DFT results

Crystal & Space group & System & Theory & Remark & Result & experiment \\
\hline
ordered ZnS$_{0.75}$Se$_{0.25}$ & R3m, rhombohedral & Zn-site Hg (Hg$_{Zn}$) (site 3 of 4), sublattice concentration 1/16 & OFR2 & doubtful: it includes the strain energy of another functional's geometry & substitution energy E$_{sub}$ 1.53 eV & - \\
ClFeMoO$_{4}$ & P4/nmm, tetragonal & isolated sheet, 1 ML & HSE03 & not the ground state & ionisation energy 9.02 eV & - \\
Br$_{2}$OY$_{2}$ & C2/m, monoclinic & isolated sheet, 1 ML & LDA & - & electron affinity χ 4.42 eV & - \\
As$_{2}$BiPd$_{7}$ & Fmmm, orthorhombic & neutral Pd antisite on the As site (Pd$_{As}$), simulation box of 30 atoms & r2SCAN+SOC & - & density of states within about 0.4 eV of the Fermi energy 0.486 states/eV per atom & - \\
Fe6NiGaN2 & Fm-3m & neutral Ni-on-Ga antisite, 40-atom cell, from the pure elements & r2SCAN+rVV10 & - & E$_{form}$ 0.09 eV & - \\
LaMn4Al8 & C2/m & Pb substituting for Al (10-fold site), 1 in 16 & PBEsol & not the ground state & density of states within about 0.4 eV of the Fermi energy 0.695 states/eV per atom; electron spin polarization in an energy window around E$_{F}$ -19.75 %; total spin moment per cell 17.58 μ_B; largest local magnetic moment (spin contribution) 2.331 μ_B & - \\
ordered Sr$_{1.5}$Ca$_{0.5}$Zn & - & (110) slab, approximately 8 Å thick, with Y on the outermost Ca sites & WC & - & calculated E$_{g}$ 0.00 eV & - \\
La$_{2}$O$_{9}$SiTi$_{2}$ & C2/m, monoclinic & La-site Hf (Hf$_{La}$) (19-fold site), sublattice concentration 1/4 & PBEsol & doubtful: the moment doesn't fit the electron count, so bands are partly filled on this k-mesh & total spin moment per cell 0.500 μ_B; largest local magnetic moment (spin contribution) 0.267 μ_B & - \\
Sr3VSi2O8 & P-3m1 & Sn substituting for Si, 1 in 6 & HSE06 & - & calculated largest energy gap near the Fermi level 2.570 eV; calculated energy gap between occupied and unoccupied states 2.570 eV; total spin moment per cell 9 μ_B; largest local magnetic moment (spin contribution) 2.329 μ_B & - \\
Ba$_{2}$O$_{9}$PbSrZr$_{2}$ & P$\bar{3}$m1, trigonal & - & LDA & doubtful: it includes the strain energy of another functional's geometry & ΔH$_{f}$ -3.12 eV atom⁻¹ & - \\
Cr2AlC & R-3m & (11-20) surface, 7.0 Å film & LDA & - & calculated E$_{g}$ 0.00 eV & bulk Cr2AlC (MAX phase, P63/mmc): band gap 0 eV (a metal, no gap) \\
AuInSn & Cm, monoclinic & neutral Au vacancy (V$_{Au}$) (site 1 of 4), simulation box of 36 atoms & r2SCAN+rVV10 & - & density of states within about 0.4 eV of the Fermi energy 0.371 states/eV per atom & - \\
Zr2Ta2WC5 & Cm & neutral Zr vacancy (site 1 of 2), 30-atom cell, from the pure elements & PET-MAD-S 1.6 (machine-learned potential) & - & E$_{form}$ 5.51 eV & - \\
OSZn$_{2}$ & I$\bar{4}$2d, tetragonal & (1 1 0) face, 5.2 Å thick film & WC & - & electron affinity χ 3.83 eV & - \\
ordered Ba$_{0.5}$Sr$_{0.5}$InI$_{3}$ & R3, rhombohedral & - & PBEsol & doubtful & m$_{e}$* 0.94 m₀ & - \\
ordered Mg$_{0.5}$Zn$_{0.5}$S & Pmn2$_{1}$, orthorhombic & Zn-site Al (Al$_{Zn}$), sublattice concentration 1/16 & r2SCAN+rVV10 & doubtful & total spin moment per cell 0.250 μ_B; largest local magnetic moment (spin contribution) 0.021 μ_B & - \\
Al$_{5}$Co$_{6}$Ge & Cmmm, orthorhombic & - & PET-OMat-S (machine-learned potential) & without LO-TO splitting & highest optical phonon frequency at Γ 375 cm^-1 & - \\
CaScHf2N4 & Imma & neutral Hf-on-Sc antisite, 32-atom cell & HSE06 & - & density of states within about 0.4 eV of the Fermi energy 0.162 states/eV per atom & - \\
As$_{5}$Ga$_{6}$InP$_{2}$ & Imm2, orthorhombic & neutral P antisite on the As site (P$_{As}$) (site 1 of 5), 28-atom supercell, referenced to the pure elements & HSE06 & doubtful: it includes the strain energy of another functional's geometry & E$_{form}$ -0.08 eV & - \\
Al$_{2}$B$_{3}$Ga$_{2}$P$_{7}$ & Cm, monoclinic & neutral Ga antisite on the Al site (Ga$_{Al}$) (site 1 of 2), simulation box of 42 atoms & PBE0 & - & calculated largest energy gap near the Fermi level 2.071 eV; calculated energy gap between occupied and unoccupied states 2.071 eV & - \\
Ga3BNAs3 & Cm & - & PET-OMat-S (machine-learned potential) & - & ΔH$_{f}$ -0.06 eV atom⁻¹ & - \\
Ba3NF3 & P21/m & P substituting for N, 1 in 4 & MACE-MPA-0 (machine-learned potential) & - & substitution energy E$_{sub}$ -0.66 eV & - \\
As$_{2}$BaNa$_{4}$ & R$\bar{3}$m, rhombohedral & - & PET-OMAD-S+D3(BJ) (machine-learned potential) & - & bulk modulus 30 GPa & - \\
Ca$_{2}$LaMg$_{3}$ & P4/mmm, tetragonal & (1 0 1) face, 11.1 Å thick film & r2SCAN & - & density of states within about 0.2 eV of the Fermi energy 1.024 states/eV per atom & - \\
BaIn$_{2}$Pt & Cmcm, orthorhombic & (0 0 1) face, 12.0 Å thick film & PBEsol & - & surface formation energy 0.87 J/m² & - \\
Ta4NbW & P4/mmm & - & MACE-MPA-0 (machine-learned potential) & - & elastic tensor component C$_{44}$ 38.28 GPa; VRH Poisson's ratio 0.394; v$_{L}$ (polycrystal) 4.271 km/s; polycrystalline shear wave velocity 1.788 km/s; Debye temperature Θ$_{D}$ from the average sound velocity 230.3 K & - \\
AgCa$_{2}$Y & P4mm, tetragonal & (1 1 0) face, 12.9 Å thick film & optB88-vdW & - & vacuum work function 2.97 eV & - \\
As$_{2}$Ru$_{3}$ & P$\bar{3}$m1, trigonal & - & r2SCAN & - & volume 15.3 Å^3/atom & - \\
BaCrNbO$_{6}$Sr & F$\bar{4}$3m, cubic & - & PBEsol+DMFT & not the ground state & calculated E$_{g}$ 2.52 eV & - \\
As$_{2}$In$_{7}$Sb$_{5}$ & C2/m, monoclinic & As-site Sn (Sn$_{As}$), sublattice concentration 1/6 & r2SCAN & - & density of states within about 0.4 eV of the Fermi energy 0.523 states/eV per atom & - \\
Cd$_{2}$MgS$_{3}$ & Immm, orthorhombic & (0 1 0) face, 10.7 Å thick film & HSE06 & - & surface formation energy 0.34 J/m² & - \\
Ti3MoC3N & R3m & (11-20) surface, 6.0 Å film & HSE06 & - & vacuum work function 3.76 eV & - \\